Calculated properties

LaYCu2 (Amm2), using the LaYPd2 cell parameters / GGA-PBEsol / near-Fermi-level density of states (DOS, window half-width ≈ 0.2 eV) 0.923 states/eV per atom / average Fermi velocity 2.550 10⁵ m/s / unscreened plasma energy averaged over polarisation directions 3.135 eV / (ρλ)_avg over directions 17.43 10⁻¹⁶ Ω m²
Cu2Bi2O2SSe (P4mm), uniaxially strained by -2.4% along [001] / PBEsol+D3(BJ) / E_strained − E_unstrained 2.071 meV atom⁻¹ / axial stress under uniaxial loading (tensile positive) -1.714 GPa
ZnGa2SiN4 (I-42m), using the ZnIn2SiN4 cell parameters / G0W0+BSE / refractive index at 589 nm including excitonic effects 2.517
TaW2MoP4 (P-6m2) / PET-OMat-S (machine-learned potential) / B0 216 GPa
W8NbMo (P-1), -1.5% isotropic strain within the (001) plane / r²SCAN / first-shell Nb bond distance (max.) 2.777 Å / lattice strain Δd/d0 of the (001) planes 1.309 %
Cr2Ga (I4/mmm) / PET-OMat-S (machine-learned potential) (remark: without LO-TO splitting) / ω_max(Γ) 305 cm⁻¹
LiCuHgSnS4 (I-4) / HSE / atomic volume 22 Å³ per atom
In2PSb (R3m) / r²SCAN / lowest optical phonon frequency at Γ (imaginary shown as negative) 30.04 cm⁻¹
SrZnSi2N4 (I-4) / GLLB-SC / average electron effective mass 0.34 m_0
Fr3CsBr4F4 (Amm2) / HSE (remark: without LO-TO splitting) / ω_max(Γ) 284 cm⁻¹
SrYGa4 (I-4m2) / LDA / formation energy -0.6 eV per atom
NiSn2 (I4/mcm) / optB88-vdW / near-Fermi-level density of states (DOS, window half-width ≈ 0.2 eV) 0.482 states/eV per atom
MgHfIrGa (F-43m) / SevenNet-0 (machine-learned potential) (remark: without LO-TO splitting) / ω_max(Γ) 230 cm⁻¹
Nb4Rh4Sn3Sb (P-43m), +0.5% isotropic strain within the (111) plane / r2SCAN+SOC / near-Fermi-level density of states (DOS, window half-width ≈ 0.4 eV) 0.869 states/eV per atom / E_strained − E_unstrained 0.795 meV atom⁻¹ / average in-plane stress (tensile positive) 1.281 GPa
CsScS2 (P6_3/mmc), at 3 GPa / GGA-PBEsol (remark: without LO-TO splitting) / ω_max(Γ) 375 cm⁻¹
LaNiZnGa2 (I-4m2) / r²SCAN / near-Fermi-level density of states (DOS, window half-width ≈ 0.2 eV) 0.713 states/eV per atom
Ca4TeSIBr (P2/m) / PET-OMat-S (machine-learned potential) / formation energy -1.5 eV per atom
Ba4B2O6BrCl (P3m1) / r²SCAN / reciprocal of the direction-averaged inverse hole effective mass 1.749 m_0 / maximum phonon frequency at Γ (simulation cell) 1213 cm⁻¹ / ΔE_mix vs. P-3m1 Ba2BO3Br and P-3m1 Ba2BO3Cl 1.858 meV atom⁻¹
SrAl2Se4 (Cccm) / GGA-PBEsol / formation energy -1.3 eV per atom
Cu5AuIn2 (I4/mmm) / PET-OMAD-S (machine-learned potential) / lowest optical phonon frequency at Γ (imaginary shown as negative) 30.83 cm⁻¹
ZrNb2ReS8 (P3m1) / r2SCAN+D3(BJ) / spin polarization around the Fermi energy -19.55 % / highest spin magnetic moment among all atomic sites 0.482 Bohr magnetons
FeCo3Pt2 (P2/m) / GGA-PBEsol (remark: without LO-TO splitting) / ω_max(Γ) 283 cm⁻¹
VAl (Cmmm) / LDA / atomic volume 14 Å³ per atom
MgCdZn2S4 (I-42m), uniaxially strained by +1.5% along [110] / PET-OMAD-S+D3(BJ) (machine-learned potential) / E_strained − E_unstrained 0.939 meV atom⁻¹ / axial stress under uniaxial loading (tensile positive) 0.984 GPa